{"compound": "Ca2Cu3Sb", "space_group": "R-3m, no. 166", "method": "r2SCAN", "volume [Å³ per atom]": 19.2}
{"compound": "LaPdAs", "space_group": "I4_1md, no. 109", "method": "SevenNet-l3i5 (machine-learned potential)", "volume [Å³ per atom]": 23.1}
{"compound": "Ga4NSbPAs", "space_group": "I-4, no. 82", "method": "MS-B86bl", "volume [Å³ per atom]": 20.3}
{"compound": "Mg2NaAlTe4", "space_group": "I-42m, no. 121", "method": "PBEsol", "volume [Å³ per atom]": 33.5}